With HSE06, we obtain for Hf interstitial near the m-HfO2(001)/a-SiO2 interface (within amorphous SiO2, 1.1 Å off interface 2, attached to 5 O in charge state q = +4, to 6 O in charge state q = -2) (remark: one site in one model; the defect moves or rebonds away from this site; this method missed its lab check) an isotropic Si-29 hyperfine coupling of the atom with the most spin (charge state +3) of -1416.2 MHz.